DFT results

## ZnIn2SnSb4 in I-42m
r2SCAN+rVV10 results
vibrational free energy (50 K): 21 meV/atom
vibrational free energy (100 K): 14 meV/atom
vibrational free energy (200 K): -13 meV/atom
vibrational free energy (298 K): -52 meV/atom
vibrational free energy (600 K): -214 meV/atom
vibrational free energy (1000 K): -490 meV/atom

## NiVP in Pnma
r²SCAN results
vibrational free energy (50 K): 49 meV/atom
vibrational free energy (100 K): 47 meV/atom
vibrational free energy (200 K): 37 meV/atom
vibrational free energy (298 K): 18 meV/atom
vibrational free energy (600 K): -81 meV/atom
vibrational free energy (1000 K): -270 meV/atom

## γ-manganese monoselenide
r²SCAN results
vibrational free energy (50 K): 27 meV/atom
vibrational free energy (100 K): 21 meV/atom
vibrational free energy (200 K): -2 meV/atom
vibrational free energy (298 K): -36 meV/atom
vibrational free energy (600 K): -185 meV/atom
vibrational free energy (1000 K): -441 meV/atom

## iron monoboride in Cmcm
r²SCAN results
vibrational free energy (50 K): 77 meV/atom
vibrational free energy (100 K): 77 meV/atom
vibrational free energy (200 K): 71 meV/atom
vibrational free energy (298 K): 59 meV/atom
vibrational free energy (600 K): -13 meV/atom
vibrational free energy (1000 K): -161 meV/atom

## CuGa5Te8 in P-42m
r2SCAN+rVV10 results
vibrational free energy (50 K): 23 meV/atom
vibrational free energy (100 K): 16 meV/atom
vibrational free energy (200 K): -10 meV/atom
vibrational free energy (298 K): -47 meV/atom
vibrational free energy (600 K): -206 meV/atom
vibrational free energy (1000 K): -476 meV/atom

## Ta₁₅Ba₂O₃₂ in R3̄
r²SCAN results
vibrational free energy (50 K): 65 meV/atom
vibrational free energy (100 K): 63 meV/atom
vibrational free energy (200 K): 53 meV/atom
vibrational free energy (298 K): 35 meV/atom
vibrational free energy (600 K): -55 meV/atom
vibrational free energy (1000 K): -230 meV/atom

## iron mononitride in F4̄3m
r²SCAN results
vibrational free energy (50 K): 68 meV/atom
vibrational free energy (100 K): 67 meV/atom
vibrational free energy (200 K): 59 meV/atom
vibrational free energy (298 K): 44 meV/atom
vibrational free energy (600 K): -38 meV/atom
vibrational free energy (1000 K): -203 meV/atom

## HgAg₂SI₂ in Cmc2₁
r2SCAN+rVV10 results
vibrational free energy (50 K): 16 meV/atom
vibrational free energy (100 K): 5 meV/atom
vibrational free energy (200 K): -32 meV/atom
vibrational free energy (298 K): -80 meV/atom
vibrational free energy (600 K): -271 meV/atom
vibrational free energy (1000 K): -584 meV/atom

## thoreaulite (Ta₂SnO₆)
r²SCAN results
vibrational free energy (50 K): 64 meV/atom
vibrational free energy (100 K): 62 meV/atom
vibrational free energy (200 K): 52 meV/atom
vibrational free energy (298 K): 33 meV/atom
vibrational free energy (600 K): -59 meV/atom
vibrational free energy (1000 K): -237 meV/atom

## germanium(IV) selenide in Ibam
r2SCAN+rVV10 results
vibrational free energy (50 K): 28 meV/atom
vibrational free energy (100 K): 21 meV/atom
vibrational free energy (200 K): -3 meV/atom
vibrational free energy (298 K): -39 meV/atom
vibrational free energy (600 K): -191 meV/atom
vibrational free energy (1000 K): -451 meV/atom

## ZnC₆H₂O₄N₂·2H₂O in P1̄
r2SCAN+rVV10 results
vibrational free energy (50 K): 178 meV/atom
vibrational free energy (100 K): 177 meV/atom
vibrational free energy (200 K): 171 meV/atom
vibrational free energy (298 K): 161 meV/atom
vibrational free energy (600 K): 108 meV/atom
vibrational free energy (1000 K): -4 meV/atom

## ordered In₀.₅Al₀.₅F₃ in R3̄
r²SCAN results
vibrational free energy (50 K): 61 meV/atom
vibrational free energy (100 K): 59 meV/atom
vibrational free energy (200 K): 49 meV/atom
vibrational free energy (298 K): 31 meV/atom
vibrational free energy (600 K): -62 meV/atom
vibrational free energy (1000 K): -240 meV/atom